Within PBEsol ΔSCF on r2SCAN+rVV10 geometries, a Ti atom (in C9H21O3Ti; bonded to 3 O, and to N of the surface) of the adsorbed product of the step Ti(OiPr)4 → Ti(OiPr)3* + OiPr* on clean (100)-oriented TiN surface (adsorbate coverage of 0.86 per nm²) (remark: its lab check passed, but had no case like this; not fully relaxed in its magnetic state; the product may have lower forms; less sure for a transition metal in a compound) is found to have a core-level Ti 2p3/2 binding-energy shift (relative to the substrate's own line) of 0.04 eV.
A Ti atom (bonded to 4 N, and to Cu of the surface) of intact adsorbed Ti(NMe2)4 on bare (111)-oriented copper surface (adsorbate coverage of 0.67 per nm²) was studied in RPBE ΔSCF on r2SCAN+rVV10 geometries (remark: not checked against measurements; less sure for a transition metal in a compound), where its core-level Ti 2p3/2 binding-energy shift (relative to Ti bonded to 4 N in gaseous Ti(NMe2)4, after adding the adsorbate-free surface's work function) equals -0.36 eV.
Within HSE06 ΔSCF on r2SCAN+rVV10 geometries, a Ti atom (in C3H9O3Ti; bonded to 3 O, and to 2 O of the surface) of the adsorbed product of the step O-H* + Ti(OMe)4 → O-Ti(OMe)3* + MeOH on hydroxylated anatase TiO$_2$ (001) facet with 4.7 singly coordinated OH groups per nm² (adsorbate coverage of 0.78 per nm²) (remark: its lab check passed, but had no case like this; the real surface's full reconstruction is left out; the product may have lower forms; less sure for a transition metal in a compound) is found to have a core-level Ti 2p3/2 binding-energy shift (relative to the substrate's own line) of -0.54 eV.
Within r2SCAN ΔSCF on r2SCAN+rVV10 geometries, a Ti atom (in C6H15O3Ti; bonded to 3 O, and to 3 O of the surface) of the adsorbed product of the step O-Ti(OiPr)3* + H2O → O-Ti(OH)(OiPr)2* + iPrOH (earlier: Ti(OiPr)4 binds at O-H and loses OiPr as iPrOH) on am-Ta$_2$O$_5$ with a surface OH concentration of 4.7 per nm² (adsorbate coverage of 0.79 per nm²) (remark: not checked against measurements; one small patch, and a learned potential made the glass; the surface is metastable, as it has a lower form; the product may have lower forms; less sure for a transition metal in a compound) is found to have a core-level Ti 2p3/2 binding-energy shift (relative to Ti bonded to 4 O in gaseous Ti(OiPr)4) of -0.08 eV, an initial-state part of the Ti 2p3/2 shift (relative to Ti bonded to 4 O in gaseous Ti(OiPr)4) of 0.97 eV and a final-state (screening) part of the Ti 2p3/2 shift (relative to Ti bonded to 4 O in gaseous Ti(OiPr)4) of -1.05 eV.
Within r2SCAN ΔSCF on r2SCAN+rVV10 geometries, a Ti atom (in C6H18N3Ti; bonded to 3 N, and to Ge of the surface) of the adsorbed product of the step Ge-H* + Ti(NMe2)4 → Ge-Ti(NMe2)3* + HNMe2 on H–Ge(100)(2×1) with one Ge–H bond per dimer atom (adsorbate coverage of 0.78 per nm²) (remark: not checked against measurements; the product may have lower forms; less sure, as electrons probably drifted into a level that the hole pulls down; less sure for a transition metal in a compound) is found to have a core-level Ti 2p3/2 binding-energy shift (relative to Ti bonded to 4 N in gaseous Ti(NMe2)4) of -0.41 eV and a final-state (screening) part of the Ti 2p3/2 shift (relative to Ti bonded to 4 N in gaseous Ti(NMe2)4) of -1.64 eV.